WC gives YScIn2Al2N6 in Pm (remark: doubtful: it includes the strain energy of another functional's geometry) an energy of mixing from ScInAlN3 and YInAlN3 in the P3m1 structure of 9.760 meV/atom.